DFT results

Co4Si [I4/m] (-1.5% uniaxial strain along [001]) was studied in BEEF-vdW, where its net magnetic moment μ equals 0.96 μB/atom.